DFT results

C1 Pb2 (space group I-4m2) by OFR2 → V/N 24.6 Å³/atom
cotunnite HfO2, -2.4% biaxial strain parallel to (001) by HSE06 → calculated E_gap 4.95 eV [lab value: unstrained HfO2 (phase not stated): band gap 5.6 eV]